First-principles data

Crystal & Space group & Method & Result \\
\hline
tetragonal Sr2MnPd4As3 & P-4m2, #115 & DFT (r2SCAN) & Sr 4d PDOS at E_F (states/eV/Sr atom) 0.35; Mn 3d PDOS at E_F (states/eV/Mn atom) 0.21; Pd 4d PDOS at E_F (states/eV/Pd atom) 0.37; As 4s PDOS at E_F (states/eV/As atom) 0.043; As 4p PDOS at E_F (states/eV/As atom) 0.53 \\
cubic La6Mg2ON & Fm-3m, #225 & r²SCAN+rVV10 & La 5d PDOS at E_F (states/eV/La atom) 1.03; La 4f PDOS at E_F (states/eV/La atom) 0.083; O 2p PDOS at E_F (states/eV/O atom) 0.026; N 2p PDOS at E_F (states/eV/N atom) 0.042 \\
tetragonal YRuSn & P4/nmm, #129 & DFT (r2SCAN) & Y 4d PDOS at E_F (states/eV/Y atom) 0.76; Ru 4d PDOS at E_F (states/eV/Ru atom) 0.61; Sn 5s PDOS at E_F (states/eV/Sn atom) 0.015; Sn 5p PDOS at E_F (states/eV/Sn atom) 0.39 \\
rhombohedral FrNi(CO3)2 & R-3, #148 & r²SCAN+U & Ni 3d PDOS at E_F (states/eV/Ni atom) 0.18; C 2p PDOS at E_F (states/eV/C atom) 0.002; O 2p PDOS at E_F (states/eV/O atom) 0.29 \\
tetragonal SrPtSb & I41md, #109 & r²SCAN+rVV10 & Sr 4d PDOS at E_F (states/eV/Sr atom) 0.20; Pt 5d PDOS at E_F (states/eV/Pt atom) 0.28; Sb 5s PDOS at E_F (states/eV/Sb atom) 0.019; Sb 5p PDOS at E_F (states/eV/Sb atom) 0.46 \\
YTiCo11 & Imm2 & DFT (r2SCAN) & Y 4d PDOS at E_F (states/eV/Y atom) 0.49; Ti 3d PDOS at E_F (states/eV/Ti atom) 0.84; Co 3d PDOS at E_F (states/eV/Co atom) 0.63 \\
YPdPtSi2 & P4/nmm & DFT (r2SCAN) & Y 4d PDOS at E_F (states/eV/Y atom) 0.64; Pd 4d PDOS at E_F (states/eV/Pd atom) 0.34; Pt 5d PDOS at E_F (states/eV/Pt atom) 0.17; Si 3p PDOS at E_F (states/eV/Si atom) 0.35 \\
tetragonal Y2Ru3PtSi4 & P-4m2, #115 & DFT (r2SCAN) & Y 4d PDOS at E_F (states/eV/Y atom) 0.46; Ru 4d PDOS at E_F (states/eV/Ru atom) 0.47; Pt 5d PDOS at E_F (states/eV/Pt atom) 0.11; Si 3p PDOS at E_F (states/eV/Si atom) 0.15 \\
Sc2HfZr6 & C2/m & DFT (r2SCAN) & Sc 3d PDOS at E_F (states/eV/Sc atom) 0.96; Hf 5d PDOS at E_F (states/eV/Hf atom) 0.92; Zr 4d PDOS at E_F (states/eV/Zr atom) 0.89 \\
tetragonal La4Ag3 & I4/mmm, #139 & DFT (r2SCAN) & La 5d PDOS at E_F (states/eV/La atom) 1.00; La 4f PDOS at E_F (states/eV/La atom) 0.12; Ag 4d PDOS at E_F (states/eV/Ag atom) 0.046 \\
orthorhombic Zn3Al2 & Fddd, #70 & DFT (r2SCAN) & Zn 3d PDOS at E_F (states/eV/Zn atom) 0.010; Al 3p PDOS at E_F (states/eV/Al atom) 0.29 \\
orthorhombic CaLaSn2 & Amm2, #38 & DFT (r2SCAN) & Ca 3d PDOS at E_F (states/eV/Ca atom) 0.50; La 5d PDOS at E_F (states/eV/La atom) 1.10; La 4f PDOS at E_F (states/eV/La atom) 0.084; Sn 5s PDOS at E_F (states/eV/Sn atom) 0.017; Sn 5p PDOS at E_F (states/eV/Sn atom) 0.37 \\
tetragonal AgZn2MnSe4 & I-42m, #121 & DFT (r2SCAN) & Ag 4d PDOS at E_F (states/eV/Ag atom) 0.24; Zn 3d PDOS at E_F (states/eV/Zn atom) 0.015; Mn 3d PDOS at E_F (states/eV/Mn atom) 0.35; Se 4p PDOS at E_F (states/eV/Se atom) 0.46 \\
monoclinic La2Y3Ru2 & C2/m, #12 & DFT (r2SCAN) & La 5d PDOS at E_F (states/eV/La atom) 0.79; La 4f PDOS at E_F (states/eV/La atom) 0.070; Y 4d PDOS at E_F (states/eV/Y atom) 0.67; Ru 4d PDOS at E_F (states/eV/Ru atom) 0.27 \\
monoclinic vanadium(IV) telluride & - & r²SCAN+rVV10 & V 3d PDOS at E_F (states/eV/V atom) 0.96; Te 5s PDOS at E_F (states/eV/Te atom) 0.009; Te 5p PDOS at E_F (states/eV/Te atom) 0.29 \\
Ba8P5 & C2/m & r²SCAN+rVV10 & Ba 5d PDOS at E_F (states/eV/Ba atom) 0.17; P 3p PDOS at E_F (states/eV/P atom) 0.089 \\
orthorhombic HoCoC2 & Amm2, #38 & DFT (r2SCAN) & Ho 5d PDOS at E_F (states/eV/Ho atom) 0.24; Co 3d PDOS at E_F (states/eV/Co atom) 0.80; C 2p PDOS at E_F (states/eV/C atom) 0.13 \\
MnPt2Au & I4/mmm & DFT (r2SCAN) & Mn 3d PDOS at E_F (states/eV/Mn atom) 0.28; Pt 5d PDOS at E_F (states/eV/Pt atom) 0.44; Au 5d PDOS at E_F (states/eV/Au atom) 0.18 \\
SrCa & P4/nmm & DFT (r2SCAN) & Sr 4d PDOS at E_F (states/eV/Sr atom) 0.76; Ca 3d PDOS at E_F (states/eV/Ca atom) 0.49 \\
LaYCo4P4 & P4/mmm & DFT (r2SCAN) & La 5d PDOS at E_F (states/eV/La atom) 0.52; La 4f PDOS at E_F (states/eV/La atom) 0.12; Y 4d PDOS at E_F (states/eV/Y atom) 0.38; Co 3d PDOS at E_F (states/eV/Co atom) 0.53; P 3p PDOS at E_F (states/eV/P atom) 0.21 \\
PrNiSb2 & P4/nmm & DFT (r2SCAN) & Pr 5d PDOS at E_F (states/eV/Pr atom) 0.58; Ni 3d PDOS at E_F (states/eV/Ni atom) 0.82; Sb 5s PDOS at E_F (states/eV/Sb atom) 0.028; Sb 5p PDOS at E_F (states/eV/Sb atom) 0.36 \\
monoclinic FeRh2Se4 & Cm, #8 & DFT (r2SCAN) & Fe 3d PDOS at E_F (states/eV/Fe atom) 0.75; Rh 4d PDOS at E_F (states/eV/Rh atom) 0.17; Se 4p PDOS at E_F (states/eV/Se atom) 0.11 \\
Zn15Ga & P-6m2 & DFT (r2SCAN) & Zn 3d PDOS at E_F (states/eV/Zn atom) 0.005; Ga 4s PDOS at E_F (states/eV/Ga atom) 0.13; Ga 4p PDOS at E_F (states/eV/Ga atom) 0.30 \\
tetragonal FeAgZn4 & P4/mmm, #123 & DFT (r2SCAN) & Fe 3d PDOS at E_F (states/eV/Fe atom) 0.62; Ag 4d PDOS at E_F (states/eV/Ag atom) 0.025; Zn 3d PDOS at E_F (states/eV/Zn atom) 0.006 \\
tetragonal Ba2Zn3GaGe4 & P-4m2, #115 & DFT (r2SCAN) & Ba 5d PDOS at E_F (states/eV/Ba atom) 0.12; Zn 3d PDOS at E_F (states/eV/Zn atom) 0.010; Ga 4s PDOS at E_F (states/eV/Ga atom) 0.054; Ga 4p PDOS at E_F (states/eV/Ga atom) 0.068; Ge 4s PDOS at E_F (states/eV/Ge atom) 0.027; Ge 4p PDOS at E_F (states/eV/Ge atom) 0.28 \\
trigonal Zr2Ni4GaSb & P-3m1, #164 & DFT (r2SCAN) & Zr 4d PDOS at E_F (states/eV/Zr atom) 0.70; Ni 3d PDOS at E_F (states/eV/Ni atom) 0.52; Ga 4s PDOS at E_F (states/eV/Ga atom) 0.018; Ga 4p PDOS at E_F (states/eV/Ga atom) 0.22; Sb 5s PDOS at E_F (states/eV/Sb atom) 0.017; Sb 5p PDOS at E_F (states/eV/Sb atom) 0.36 \\
tetragonal Lu2MgGe2 & P4/mbm, #127 & DFT (r2SCAN) & Lu 5d PDOS at E_F (states/eV/Lu atom) 0.40; Lu 4f PDOS at E_F (states/eV/Lu atom) 0.001; Ge 4s PDOS at E_F (states/eV/Ge atom) 0.004; Ge 4p PDOS at E_F (states/eV/Ge atom) 0.13 \\
rhombohedral BaSrCuGe & R3m, #160 & r²SCAN+rVV10 & Ba 5d PDOS at E_F (states/eV/Ba atom) 0.72; Sr 4d PDOS at E_F (states/eV/Sr atom) 0.50; Cu 3d PDOS at E_F (states/eV/Cu atom) 0.13; Ge 4s PDOS at E_F (states/eV/Ge atom) 0.017; Ge 4p PDOS at E_F (states/eV/Ge atom) 0.67 \\
TaV3Mn4 & Pmmm & DFT (r2SCAN) & Ta 5d PDOS at E_F (states/eV/Ta atom) 0.55; V 3d PDOS at E_F (states/eV/V atom) 0.40; Mn 3d PDOS at E_F (states/eV/Mn atom) 0.49 \\
rhombohedral HfTi2Fe9 & R-3m, #166 & DFT (r2SCAN) & Hf 5d PDOS at E_F (states/eV/Hf atom) 0.33; Ti 3d PDOS at E_F (states/eV/Ti atom) 0.41; Fe 3d PDOS at E_F (states/eV/Fe atom) 0.26 \\
monoclinic Y2MgRu2 & C2/c, #15 & DFT (r2SCAN) & Y 4d PDOS at E_F (states/eV/Y atom) 0.50; Ru 4d PDOS at E_F (states/eV/Ru atom) 0.82 \\
tetragonal Sc3SiN & P4/mbm, #127 & DFT (r2SCAN) & Sc 3d PDOS at E_F (states/eV/Sc atom) 0.88; Si 3p PDOS at E_F (states/eV/Si atom) 0.10; N 2p PDOS at E_F (states/eV/N atom) 0.054 \\